silicon diselenide (I-42d), +1.2% biaxial strain in the (001) plane by r2SCAN → energy relative to the unstrained structure 0.451 meV atom⁻¹, mean in-plane stress (negative in compression) 0.255 GPa
cadmium diarsenide (I4122), -2.25% uniaxial strain along [110], other dimensions held by PET-OMat-S (machine-learned potential) → energy relative to the unstrained structure 2.427 meV atom⁻¹, σ_uniaxial (tensile > 0) -1.325 GPa
2H-tungsten disulfide, -4.5% uniaxial strain along [1-100] by r2SCAN+rVV10 → energy relative to the unstrained structure 30.39 meV atom⁻¹, σ_uniaxial (tensile > 0) -12.14 GPa
15R-ZnS (R3m), +3% biaxial strain in the (0001) plane by PET-MAD-S 1.6 (machine-learned potential) → energy relative to the unstrained structure 16.18 meV atom⁻¹, mean in-plane stress (negative in compression) 4.220 GPa
yttrium oxyselenide (P-3m1), -3% uniaxial strain along [11-20], other dimensions held by PET-OMAD-S (machine-learned potential) → energy relative to the unstrained structure 9.576 meV atom⁻¹, σ_uniaxial (tensile > 0) -6.246 GPa
Cs3PS3 (R3m), +1.5% uniaxial strain along [1-100] by TM → energy relative to the unstrained structure 0.429 meV atom⁻¹, σ_uniaxial (tensile > 0) 0.302 GPa
Y2BiO2 (I4/mmm), +2.4% biaxial strain in the (100) plane, other dimensions held by HSE06 (remark: doubtful) → energy relative to the unstrained structure 10.48 meV atom⁻¹
Cu3SbS4 (P-43m), +2.4% uniaxial strain along [111], other dimensions held by PET-OMat-S (machine-learned potential) → energy relative to the unstrained structure 3.847 meV atom⁻¹, σ_uniaxial (tensile > 0) 2.540 GPa
CdZn5SSe5 (Cm), +3.6% shear strain between [001] and [010] by PET-OMAD-S (machine-learned potential) → energy relative to the unstrained structure 2.101 meV atom⁻¹, shearing stress 0.814 GPa
rock-salt indium arsenide, -1% biaxial strain in the (001) plane by GFN1-xTB (tight binding) → energy relative to the unstrained structure 3.713 meV atom⁻¹, mean in-plane stress (negative in compression) -3.074 GPa
Cd5ZnSeS3Te2 (Cm), -1% biaxial strain in the (010) plane by Stillinger-Weber (force field) → energy relative to the unstrained structure 1.882 meV atom⁻¹, mean in-plane stress (negative in compression) -1.120 GPa
HgCd4STe4 (R3m), -0.8% biaxial strain in the (0001) plane by MACE-MPA-0 (machine-learned potential) → energy relative to the unstrained structure 0.936 meV atom⁻¹, mean in-plane stress (negative in compression) -0.546 GPa
double perovskite tricalcium tungstate, +1.5% shear strain between [100] and [010] by r2SCAN → energy relative to the unstrained structure 0.657 meV atom⁻¹, shearing stress 1.092 GPa
RbK2NaBr4 (P2/m), +1.5% biaxial strain in the (001) plane by MACE-MPA-0 (machine-learned potential) → energy relative to the unstrained structure 1.060 meV atom⁻¹, mean in-plane stress (negative in compression) 0.296 GPa
Li2O (Fm-3m), -4.5% biaxial strain in the (110) plane by PET-OMat-S (machine-learned potential) → energy relative to the unstrained structure 21.83 meV atom⁻¹, mean in-plane stress (negative in compression) -10.09 GPa
Ag2VPO6 (C2/m), +1% biaxial strain in the (010) plane by PBEsol → energy relative to the unstrained structure 0.814 meV atom⁻¹, mean in-plane stress (negative in compression) 1.041 GPa
CsRbCd2P2 (P4mm), -0.8% biaxial strain in the (001) plane by rev-vdW-DF2 → energy relative to the unstrained structure 0.699 meV atom⁻¹, mean in-plane stress (negative in compression) -0.491 GPa
B4PAsSb2 (R3m), -1% uniaxial strain along [11-20] by PET-OMAD-S+D3(BJ) (machine-learned potential) → energy relative to the unstrained structure 0.983 meV atom⁻¹, σ_uniaxial (tensile > 0) -2.204 GPa
Cu3AsS4 (P-43m), +1% uniaxial strain along [110] by HISS → energy relative to the unstrained structure 0.542 meV atom⁻¹, σ_uniaxial (tensile > 0) 0.987 GPa
brownmillerite Sr2In2O5 (Ima2), +1.2% biaxial strain in the (100) plane by MACE-MPA-0 (machine-learned potential) → energy relative to the unstrained structure 2.077 meV atom⁻¹, mean in-plane stress (negative in compression) 1.694 GPa
orthorhombic bismuth metasilicate (Cmc21), +3.6% shear strain between [001] and [010] by SevenNet-l3i5+D3(BJ) (machine-learned potential) → energy relative to the unstrained structure 2.820 meV atom⁻¹, shearing stress 1.801 GPa
MgZn4Se3Te2 (R3m), -1% biaxial strain in the (0001) plane by r2SCAN → energy relative to the unstrained structure 1.745 meV atom⁻¹, mean in-plane stress (negative in compression) -1.101 GPa
BaAsF (Cmcm), +2% biaxial strain in the (001) plane by HSEsol+SOC → energy relative to the unstrained structure 6.143 meV atom⁻¹, mean in-plane stress (negative in compression) 1.986 GPa
HfSnS2Se2 (Cm), -4.5% uniaxial strain along [001] by HSE06+D3(BJ) → energy relative to the unstrained structure 16.06 meV atom⁻¹, σ_uniaxial (tensile > 0) -4.956 GPa